β-Si₃N₄ in P6₃/m, #176, C-H pair (C_Si–Hᵢ), charge 0, spin 1/2, about Cs symmetry, nucleus: Si with 4 N at 1.73 Å, 4.87 Å from the atom with the most spin, mean of 2 alike by DFT-HSE06 (remark: this charge is never the stable one; the isotropic part lacks core polarization) → isotropic ²⁹Si hyperfine coupling a -3.13 MHz, axial ²⁹Si hyperfine coupling b (A∥ = a + 2b) -0.27 MHz
diamond cubic Si in Fd-3m, In on Si's site next to a vacancy of Si, charge -2, spin 1/2, about C2h symmetry, nucleus: Si with 4 Si at 2.35 to 2.37 Å, 2.35 Å from the atom with the most spin, mean of 4 alike by DD-PBE0 on HSE06 geometries (remark: the isotropic part lacks core polarization) → isotropic ²⁹Si hyperfine coupling a 0.27 MHz, axial ²⁹Si hyperfine coupling b (A∥ = a + 2b) -2.24 MHz
4H-SiC, Cl-H pair (Cl_C–Hᵢ), 4H polytype, charge -1, spin 1/2, on the hexagonal site of C, about C1 symmetry, nucleus: Si with 4 C at 1.88 to 1.89 Å, 2.65 Å from the atom with the most spin by PBEsol on HSE06 geometries (remark: the isotropic part lacks core polarization) → isotropic ²⁹Si hyperfine coupling a -32.8 MHz, axial ²⁹Si hyperfine coupling b (A∥ = a + 2b) -1.26 MHz
Si2N2O in Cmc21, C on N's site next to a vacancy of O, charge 0, spin 1/2, about C1 symmetry, nucleus: Si with 1 O at 1.63 Å and 3 N at 1.71 to 1.73 Å, 4.43 Å from the atom with the most spin by r2SCAN on HSE06 geometries (remark: the isotropic part lacks core polarization) → isotropic ²⁹Si hyperfine coupling a -7.20 MHz, axial ²⁹Si hyperfine coupling b (A∥ = a + 2b) -0.71 MHz
zinc-blende Si₀.₅Ge₀.₅ in F4̄3m, #216, B-vacancy pair (B_Si–Va_Si), an ordered alloy, charge -1, spin 1, about Cs symmetry, nucleus: Si with 4 Ge at 2.40 to 2.41 Å, 9.67 Å from the atom with the most spin, mean of 2 alike by DD-PBE0 on HSE06 geometries (remark: the isotropic part lacks core polarization) → isotropic ²⁹Si hyperfine coupling a -5.41 MHz, axial ²⁹Si hyperfine coupling b (A∥ = a + 2b) -1.20 MHz
α-quartz SiO₂ in P3₂21, #154, Si-site Nb, charge 0, spin 1/2, about C2 symmetry, nucleus: Si with 4 O at 1.60 to 1.62 Å, 3.22 Å from the atom with the most spin, mean of 2 alike by DFT-HSE06 (remark: the isotropic part lacks core polarization) → isotropic ²⁹Si hyperfine coupling a -15.9 MHz, axial ²⁹Si hyperfine coupling b (A∥ = a + 2b) -1.16 MHz